Simulation summary

crystal, symmetry, system, measured, method, result
AlNbIrTe5, P-1, -, -, r2SCAN+rVV10, calculated density 7.29 g/cm3; energy relative to the most stable decomposition products 217 meV atom⁻¹; cohesive energy (E_coh) 4.12 eV per atom; D(EF) 0.23 per eV per atom
CuPdO2, Cmme, -, -, r2SCAN+U, calculated density 7.21 g/cm3; energy relative to the most stable decomposition products 17 meV atom⁻¹
Ga2MoO5, P-1, -, -, r2SCAN, calculated density 5.80 g/cm3; energy relative to the most stable decomposition products 105 meV atom⁻¹; cohesive energy (E_coh) 5.18 eV per atom
chalcopyrite ZnSnN2, I-42d, -, -, PBEsol, calculated density 6.58 g/cm3; energy relative to the most stable decomposition products 6 meV atom⁻¹; D(EF) 0.00 per eV per atom
La2PdSiO6, P1, -, -, r2SCAN, calculated density 5.73 g/cm3; energy relative to the most stable decomposition products 81 meV atom⁻¹; cohesive energy (E_coh) 6.29 eV per atom
Au2MoS4, P-1, -, -, r2SCAN+rVV10, calculated density 7.11 g/cm3; energy relative to the most stable decomposition products 46 meV atom⁻¹; cohesive energy (E_coh) 4.14 eV per atom
Al3CrO6, P-31c, -, -, r2SCAN+U, calculated density 4.31 g/cm3; energy relative to the most stable decomposition products 48 meV atom⁻¹
SrSc2IrO6, R3, -, -, r2SCAN, calculated density 6.42 g/cm3; energy relative to the most stable decomposition products 111 meV atom⁻¹; cohesive energy (E_coh) 6.17 eV per atom; D(EF) 0.19 per eV per atom
YTaF8, Pm-3m, -, -, r2SCAN+rVV10, calculated density 5.79 g/cm3; energy relative to the most stable decomposition products 128 meV atom⁻¹; cohesive energy (E_coh) 5.76 eV per atom
NiAlO2(OH)2, Pmc21, -, -, r2SCAN+U, calculated density 4.16 g/cm3; energy relative to the most stable decomposition products 45 meV atom⁻¹
Fe2In2Th4GePO10, P4mm, -, -, r2SCANh, calculated density 7.84 g/cm3; energy relative to the most stable decomposition products 128 meV atom⁻¹
CuTiSbS4, P21/m, -, -, r2SCAN+rVV10, calculated density 4.08 g/cm3; energy relative to the most stable decomposition products 85 meV atom⁻¹; cohesive energy (E_coh) 4.21 eV per atom
YMgAuO3, P3m1, -, -, r2SCAN, calculated density 6.69 g/cm3; energy relative to the most stable decomposition products 94 meV atom⁻¹; cohesive energy (E_coh) 5.53 eV per atom
Ga2NbO5, P-1, -, -, r2SCAN, calculated density 5.70 g/cm3; energy relative to the most stable decomposition products 113 meV atom⁻¹; cohesive energy (E_coh) 5.54 eV per atom
MgNiGe3As4, P-1, -, -, r2SCAN+rVV10, calculated density 5.31 g/cm3; energy relative to the most stable decomposition products 63 meV atom⁻¹; cohesive energy (E_coh) 3.66 eV per atom; D(EF) 0.06 per eV per atom
Ag3RhHfO5, C2/m, ISPIN = 1, -, r2SCAN, calculated density 8.00 g/cm3; cohesive energy (E_coh) 4.87 eV per atom
GeS3, C2, -, GeS3 (amorphous): density = 2.5 g/cm³, r2SCAN+rVV10, calculated density 2.89 g/cm3; energy relative to the most stable decomposition products 14 meV atom⁻¹; cohesive energy (E_coh) 3.61 eV per atom
ZrSnGe, Cmcm, -, -, r2SCAN, calculated density 7.59 g/cm3; energy relative to the most stable decomposition products 99 meV atom⁻¹; cohesive energy (E_coh) 4.76 eV per atom; D(EF) 0.25 per eV per atom
CuMgMnPtSe4, P-4m2, -, -, r2SCAN, calculated density 5.88 g/cm3; energy relative to the most stable decomposition products 86 meV atom⁻¹; cohesive energy (E_coh) 3.77 eV per atom; D(EF) 0.26 per eV per atom
Li2Be2MnAl2O7, P3m1, -, -, r2SCAN+U, calculated density 3.66 g/cm3; energy relative to the most stable decomposition products 63 meV atom⁻¹
ZrTaV2Se6, P21/m, -, -, r2SCAN+rVV10, calculated density 6.79 g/cm3; cohesive energy (E_coh) 5.14 eV per atom; D(EF) 0.266 per eV per atom
Pb8Ti8O23, Pm, -, -, r2SCAN+U, calculated density 7.68 g/cm3; energy relative to the most stable decomposition products 69 meV atom⁻¹
TiCu3Si3, Cmcm, -, -, r2SCAN, calculated density 6.01 g/cm3; energy relative to the most stable decomposition products 59 meV atom⁻¹; cohesive energy (E_coh) 4.56 eV per atom; D(EF) 0.29 per eV per atom
MnAl3Ge, Pmm2, -, -, r2SCAN, calculated density 4.16 g/cm3; energy relative to the most stable decomposition products 110 meV atom⁻¹; cohesive energy (E_coh) 3.64 eV per atom; D(EF) 0.35 per eV per atom